DFT results

rVV10 predicts that ReTaS$_4$ (P$\bar{6}$m2) (at 1 GPa) has a lattice parameter a of 3.318 Å, a unit-cell parameter c of 11.84 Å, a calculated density of 7.285 g cm⁻³, an average nearest-neighbor distance ⟨d$_{NN}$⟩ of 2.454 Å and an average nearest-neighbor distance at the 6-coordinate Ta site of 2.486 Å.
PBE+U gives Fe$_2$MnCs$_3$F$_9$ (P6$_3$/mmc) a lattice parameter a of 6.310 Å and a unit-cell parameter c of 15.01 Å.
DFT-PBE gives La3CrGeSi (Pnma) a lattice parameter a of 12.23 Å, a length of lattice vector b of 4.429 Å and a unit-cell parameter c of 11.90 Å.
DFT-PBE predicts that ScInN2 (R3m) has a lattice parameter a of 3.526 Å, a unit-cell parameter c of 17.09 Å, a calculated density of 5.084 g cm⁻³ and an average nearest-neighbor distance ⟨d$_{NN}$⟩ of 2.126 Å.